DFT results

| Formula | Symmetry | Theory | Volume [Å³/atom] |
|---|---|---|---|
| YIr₂Al₁₀ | Cmcm | DFT (r2SCAN) | 16 |
| Ta₆AlSb | Pm-3 | DFT (r2SCAN) | 18 |
| Y₆Cu₅Al | Cmmm | DFT (r2SCAN) | 21 |
| Pd₅CdSe | P4/mmm | DFT (r2SCAN) | 16 |
| BiOTeSe2 | P4/nmm | DFT (r2SCAN) | 23 |
| HfNb₂Sb | Cmcm | DFT (r2SCAN) | 20 |
| EuInI₃ | Cmcm | r2SCAN+rVV10 | 41 |
| La₄Ir₂Zn | Cm | DFT (r2SCAN) | 29 |
| C₂₆H₂₆BrN₃O₃ | P1 | r2SCAN+rVV10 | 10 |
| Ni₅SiP | P4/mmm | DFT (r2SCAN) | 11 |
| CaCrC | P4/nmm | r2SCAN+rVV10 | 16 |
| CsIrV₂O₈ | P-3 | DFT (r2SCAN) | 18 |
| Ti₄Ir₃ | P-1 | DFT (r2SCAN) | 15 |
| ordered CaBr₀.₅Cl₁.₅ | C2/m | r2SCAN+rVV10 | 28 |
| CaNi₂P₄ | I4/mmm | DFT (r2SCAN) | 16 |
| Zr₂Co₃Ga₅ | Ibam | DFT (r2SCAN) | 15 |
| NbMn₄Ni₁₅ | P4/mmm | DFT (r2SCAN) | 11 |
| MnPd8As2 | Cm | DFT (r2SCAN) | 15 |
| TiFe₅Co₆ | Cmmm | DFT (r2SCAN) | 12 |
| TlCuMnSe₂ | I-4m2 | DFT (r2SCAN) | 23 |
| Fe3Ni4Ir | C2/m | DFT (r2SCAN) | 12 |
| Hf₃Cu₂Ga₄ | C2/m | DFT (r2SCAN) | 16 |
| CsNa₂WBr₈ | P-1 | r2SCAN+U+rVV10 | 35 |
| HoPaN₂Se | I4mm | DFT (r2SCAN) | 18 |